compound, space group, system, functional, remark, result
hexagonal YCuIn(11-21) surface, P-62m, -, "PET-MAD, on structures that it relaxed and DFT didn't", "on the YCu side of (11−21), with the saddle 0.39 eV below the gas", "barrier to splitting gaseous N2 by a learned potential, which relaxed the structures 0.00 eV"
tetragonal TbNiBN(001) surface, P4/nmm, -, "PET-MAD (on structures that it relaxed, not DFT)", -, "barrier to splitting gaseous N2 by a learned potential, which relaxed the structures 4.43 eV; barrier to splitting adsorbed N2 by a learned potential, which relaxed the structures 4.65 eV"
orthorhombic Y6FeSb2(001) surface, Pmm2, -, "PET-MAD (on structures that it relaxed, not DFT)", -, "barrier to splitting gaseous N2 by a learned potential, which relaxed the structures 0.00 eV; barrier to splitting adsorbed N2 by a learned potential, which relaxed the structures 0.80 eV"
rhombohedral LaNi3(0001) surface, R-3m, -, "PET-MAD (on structures that it relaxed, not DFT)", -, "barrier to splitting gaseous N2 by a learned potential, which relaxed the structures 0.00 eV; barrier to splitting adsorbed N2 by a learned potential, which relaxed the structures 0.88 eV"
hexagonal ScNi4Cu(10-10) surface, P-6m2, -, "PET-MAD, on structures that it relaxed and DFT didn't", "on the ScNi side of (10−10), nearest to Ni", "barrier to splitting gaseous N2 by a learned potential, which relaxed the structures 0.10 eV; barrier to splitting adsorbed N2 by a learned potential, which relaxed the structures 1.65 eV; transition-state energy for splitting N2 by a learned potential, which relaxed the structures 0.10 eV; energy of N2's fragments side by side by a learned potential, which relaxed the structures -1.57 eV"
HfMoRu2P2, P21/m, (101) surface, "PET-MAD, on structures that it relaxed and DFT didn't", "on (101), nearest to Hf and Ru", "barrier to splitting gaseous N2 by a learned potential, which relaxed the structures 0.43 eV; barrier to splitting adsorbed N2 by a learned potential, which relaxed the structures 1.80 eV; transition-state energy for splitting N2 by a learned potential, which relaxed the structures 0.43 eV; energy of N2's fragments side by side by a learned potential, which relaxed the structures -1.01 eV"
hexagonal TiRuP(11-21) surface, P-62m, -, "PET-MAD (on structures that it relaxed, not DFT)", -, "barrier to splitting gaseous N2 by a learned potential, which relaxed the structures 0.13 eV; barrier to splitting adsorbed N2 by a learned potential, which relaxed the structures 0.71 eV"